Calculated properties

[r²SCAN+rVV10] SnSe2 (tin(IV) selenide) (space group P2/m): net magnetic moment μ = 0.00 μ_B/atom
[HSE06] V3Ca5LiO9 (space group C2/m) (remark: the magnetic order is undecided): net magnetic moment μ = 0.11 μ_B/atom